Calculated properties

With r²SCAN, we obtain for an O atom (bonded to 1 In and 3 Ga; to 2 In and 2 Ga without the defect; 3.95 Å from the defect) at an O vacancy (charge +2; the missing O was bonded to 2 In and 1 Ga; nearest metals In at 1.6 Å, Ga at 2.6 Å, In at 2.6 Å, Ga at 3.1 Å and Ga at 3.6 Å) in In-Ga-O in the amorphous phase (In:Ga at. ratio 1:2) (remark: such values missed their lab check; a learned potential made the glass; includes a lasting rearrangement of the glass; the sign means little, as η is near 1) a ¹⁷O C_Q of -2.48 MHz and an EFG asymmetry parameter η of 0.99.
With HSE06, we obtain for lanthanum at the hafnium position neighboring a vacant oxygen site in HfZrO4 (Pc, monoclinic) (polar orthorhombic phase, Hf and Zr in alternate (001) planes, charge 0, spin 1/2, on the O site with 2 Hf and 1 Zr at a mean 2.11 Å, about C1 symmetry, nucleus: O with 2 Hf at 2.12 to 2.24 Å and 2 Zr at 2.15 to 2.20 Å, 2.2 Å from the atom with the most spin) a ¹⁷O HFC principal value Aii (lowest in magnitude) of -8.91 MHz, a ¹⁷O A-tensor eigenvalue of intermediate magnitude of -9.00 MHz, a principal component of A(¹⁷O) with the largest absolute value of -13.2 MHz and a core-polarization contribution to the ¹⁷O isotropic hyperfine coupling constant of 0.80 MHz.